Cu₂MgSiSe₄ (I-42m, no. 121)
functional: r2SCAN
formation enthalpy: -0.6 eV atom⁻¹